{"compound": "(Ge)(O)(Si)Si dangling-bond center, with the DB on the central Si, near the SiO₂/Si₀.₅Ge₀.₅(001) interface (Si₀.₅Ge₀.₅ coherently strained to Si)", "system": "0.7 Å into the Si0.5Ge0.5 from interface 2, total charge 0, reaction: Si-H + H′2 → Si-H′ + HH′", "method": "r2SCAN+rVV10 + transition-state theory with a kT/h prefactor", "remark": "one path at one site in one model; the reactants have a lower arrangement; the same calculation in HSE06 missed its lab check", "log10 of the zero-point-energy-corrected forward reaction frequency in Hz (s⁻¹) at 125 °C": -6.3, "log10 of the zero-point-energy-corrected forward reaction frequency in Hz (s⁻¹) at 400 °C": 1.8}
{"compound": "a C dangling bond (backed by three Si) near the interface of nitrided SiO2 on the polar faces of 4H-SiC", "system": "0.9 Å into the 4H-SiC from interface 2, the C face, (000-1), of 4H-SiC against nitrided SiO2, total charge 0, reaction: C-H + H′2 → C-H′ + HH′", "method": "HSE06 + transition-state theory with a kT/h prefactor", "remark": "one path at one site in one model; this method missed its lab check", "log10 of the zero-point-energy-corrected forward reaction frequency in Hz (s⁻¹) at 125 °C": -17.4, "log10 of the zero-point-energy-corrected forward reaction frequency in Hz (s⁻¹) at 400 °C": -4.8, "log10 k_r (s⁻¹, ZPE-corrected, T = 125 °C)": -17.4, "log10 k_r (s⁻¹, ZPE-corrected, T = 400 °C)": -4.8}
{"compound": "O vacancy near the interface of SiO₂ on Si₀.₇₅Ge₀.₂₅(001) strained to Si", "system": "0.9 Å into the Si0.75Ge0.25 from interface 1, total charge 0, reaction: among the atoms of Si-Si + NH3, a step that breaks N-H and forms Si-H", "method": "RPBE + transition-state theory with a kT/h prefactor", "remark": "one path at one site in one model; a more direct path may be much lower; not checked against measurements", "log10 of the zero-point-energy-corrected forward reaction frequency in Hz (s⁻¹) at 125 °C": 6.8, "log10 of the zero-point-energy-corrected forward reaction frequency in Hz (s⁻¹) at 400 °C": 9.5, "log10 k_r (s⁻¹, ZPE-corrected, T = 125 °C)": 4.3, "log10 k_r (s⁻¹, ZPE-corrected, T = 400 °C)": 8.0}
{"compound": "an O dangling bond (backed by one Hf) near the interface of amorphous HfO2 on monolayer MoS2", "system": "1.4 Å into the amorphous HfO2 from interface 1, total charge 0, reaction: O-H + H′2 → O-H′ + HH′", "method": "HISS + transition-state theory with a kT/h prefactor", "remark": "one path at one site in one model; more than one step, with one saddle converged; not checked against measurements", "log10 of the zero-point-energy-corrected forward reaction frequency in Hz (s⁻¹) at 125 °C": -2.4, "log10 of the zero-point-energy-corrected forward reaction frequency in Hz (s⁻¹) at 400 °C": 4.1, "log10 k_r (s⁻¹, ZPE-corrected, T = 125 °C)": -2.4, "log10 k_r (s⁻¹, ZPE-corrected, T = 400 °C)": 4.1}
{"compound": "an O vacancy near the interface of orthorhombic HfO2(100) on amorphous SiO2", "system": "0.3 Å into the orthorhombic HfO2 from interface 2, total charge +1, reaction: H in the O vacancy → the vacancy + H on a nearby anion", "method": "HISS + transition-state theory with a kT/h prefactor", "remark": "one path at one site in one model; not checked against measurements", "log10 of the zero-point-energy-corrected forward reaction frequency in Hz (s⁻¹) at 125 °C": -17.0, "log10 of the zero-point-energy-corrected forward reaction frequency in Hz (s⁻¹) at 400 °C": -4.6, "log10 k_r (s⁻¹, ZPE-corrected, T = 125 °C)": -1.5, "log10 k_r (s⁻¹, ZPE-corrected, T = 400 °C)": 4.6}
{"compound": "•N=Si2 center near the Si₃N₄ interface with polar Al₀.₂₅Ga₀.₇₅N surfaces", "system": "2.7 Å into the amorphous Si3N4 from interface 1, the metal face, (0001), of Al0.25Ga0.75N against Si3N4, total charge +1, reaction: among the atoms of N-H + H on an anion, a step that breaks Al-H, N-H and N-H and forms H-H and N-H", "method": "HSE06 + transition-state theory with a kT/h prefactor", "remark": "one path at one site in one model; a more direct path may be much lower; not checked against measurements", "log10 of the zero-point-energy-corrected forward reaction frequency in Hz (s⁻¹) at 125 °C": -14.5, "log10 of the zero-point-energy-corrected forward reaction frequency in Hz (s⁻¹) at 400 °C": -3.1, "log10 k_r (s⁻¹, ZPE-corrected, T = 125 °C)": -14.1, "log10 k_r (s⁻¹, ZPE-corrected, T = 400 °C)": -2.8}
{"compound": "terminal O with a dangling bond, attached to one Si, near the interface of SiO₂ on Si(111) in model 2", "system": "0.7 Å into the amorphous SiO2 from interface 2, total charge 0, reaction: O-H → bare O + H in a nearby bond", "method": "HISS + transition-state theory with a kT/h prefactor", "remark": "one path at one site in one model; not checked against measurements", "log10 of the zero-point-energy-corrected forward reaction frequency in Hz (s⁻¹) at 125 °C": -24.9, "log10 of the zero-point-energy-corrected forward reaction frequency in Hz (s⁻¹) at 400 °C": -9.2, "log10 k_r (s⁻¹, ZPE-corrected, T = 125 °C)": 2.7, "log10 k_r (s⁻¹, ZPE-corrected, T = 400 °C)": 7.1}
{"compound": "oxygen vacancy near the a-ZrO₂/a-Al₂O₃ interface", "system": "5.2 Å into the amorphous Al2O3 from interface 1, total charge +2, reaction: H in the O vacancy + H on a nearby anion → the vacancy + H2", "method": "r2SCAN + transition-state theory with a kT/h prefactor", "remark": "one path at one site in one model; not checked against measurements", "log10 of the zero-point-energy-corrected forward reaction frequency in Hz (s⁻¹) at 125 °C": 3.8, "log10 of the zero-point-energy-corrected forward reaction frequency in Hz (s⁻¹) at 400 °C": 7.7}
{"compound": "N3≡Ga• dangling bond near the SiO₂/GaN polar-face interfaces", "system": "0.7 Å into the GaN from interface 1, the Ga face, (0001), of GaN against SiO2, total charge 0, reaction: Ga-Cl + H2O → Ga-OH + HCl", "method": "r2SCAN + transition-state theory with a kT/h prefactor", "remark": "one path at one site in one model; not checked against measurements", "log10 of the zero-point-energy-corrected forward reaction frequency in Hz (s⁻¹) at 125 °C": -11.3, "log10 of the zero-point-energy-corrected forward reaction frequency in Hz (s⁻¹) at 400 °C": -1.2, "log10 k_r (s⁻¹, ZPE-corrected, T = 125 °C)": 8.1, "log10 k_r (s⁻¹, ZPE-corrected, T = 400 °C)": 10.3}
{"compound": "a regular O atom near the interface of amorphous SiO2 on rutile SnO2(101)", "system": "0.3 Å into the rutile SnO2 from interface 1, total charge +1, reaction: O-H → H on another O, sought towards the channel's middle", "method": "r2SCAN + transition-state theory with a kT/h prefactor", "remark": "one path at one site in one model; the reactants have a lower arrangement; not checked against measurements", "log10 of the zero-point-energy-corrected forward reaction frequency in Hz (s⁻¹) at 125 °C": 10.6, "log10 of the zero-point-energy-corrected forward reaction frequency in Hz (s⁻¹) at 400 °C": 11.8}
{"compound": "regular Si-O bond near the interface of HfO2/nitrided SiO2 on Si(001)", "system": "1.4 Å into the amorphous SiO2 from interface 2, the first interface of SiO2 with HfO2, total charge 0, reaction: Si-O + H2 → Si-H + H-O", "method": "r2SCAN+rVV10 + transition-state theory with a kT/h prefactor", "remark": "one path at one site in one model; an end point may not be fully relaxed; the path dips below its start; the reactants have a lower arrangement; not checked against measurements", "log10 of the zero-point-energy-corrected forward reaction frequency in Hz (s⁻¹) at 125 °C": -14.5, "log10 of the zero-point-energy-corrected forward reaction frequency in Hz (s⁻¹) at 400 °C": -3.1}
{"compound": "V_O near the orthorhombic Hf₀.₅Zr₀.₅O₂(100)/amorphous SiO₂ interface", "system": "0.3 Å into the orthorhombic Hf0.5Zr0.5O2 from interface 2, total charge 0, reaction: the O vacancy + H2 → 2 H on its cations", "method": "r2SCAN + transition-state theory with a kT/h prefactor", "remark": "one path at one site in one model; may include a change elsewhere in the stack; not checked against measurements", "log10 of the zero-point-energy-corrected forward reaction frequency in Hz (s⁻¹) at 125 °C": 0.5, "log10 of the zero-point-energy-corrected forward reaction frequency in Hz (s⁻¹) at 400 °C": 5.8, "log10 k_r (s⁻¹, ZPE-corrected, T = 125 °C)": -3.9, "log10 k_r (s⁻¹, ZPE-corrected, T = 400 °C)": 3.2}
{"compound": "germanium dangling bond back-bonded to three germanium atoms near the interface of Al₂O₃ with Ge(001)", "system": "0.7 Å into the Ge from interface 1, the upper (001) face of Ge against Al2O3, total charge 0, reaction: Ge-H → H in one of that atom's back bonds", "method": "r2SCAN + transition-state theory with a kT/h prefactor", "remark": "one path at one site in one model; a route with other bond changes is lower; not checked against measurements", "log10 of the zero-point-energy-corrected forward reaction frequency in Hz (s⁻¹) at 125 °C": 0.8, "log10 of the zero-point-energy-corrected forward reaction frequency in Hz (s⁻¹) at 400 °C": 6.0, "log10 k_r (s⁻¹, ZPE-corrected, T = 125 °C)": 7.2, "log10 k_r (s⁻¹, ZPE-corrected, T = 400 °C)": 9.8}